First-principles data

Formula & Space group & System & Theory & Remark & Result \\
\hline
orthorhombic Sb₂SSeI₂ & No. 31 & Si substitutional on Sb (Si_Sb) (5-fold site), 1 in 8 & HSEsol & doubtful & calculated widest gap near the Fermi level 0.881 eV \\
BN & - & free-standing 2D crystal & HSE06 & - & calculated band gap 5.6 eV \\
triclinic ordered LaB₂O₄Br₀.₅Cl₀.₅ & No. 1 & - & r2SCAN+rVV10 & doubtful: it includes the strain energy of another functional's geometry & energy of mixing from LaB2O4Cl and LaB2O4Br in the P-1 structure 1.214 meV/atom \\
orthorhombic TiSi(010) surface & No. 65 & 8.4 Å film & PBE & - & work function 3.6 eV \\